Calculated properties

| Compound | Space group | System | Theory | Result |
|---|---|---|---|---|
| manganese(II) telluride | P4/nmm, No. 129 | in the CoTe lattice | PBEsol+SOC | net moment 0.82 μB per atom |
| Ag2CdGeS3Se | Cm | - | HSE06 hybrid DFT | volume 24.0 Å³ per atom |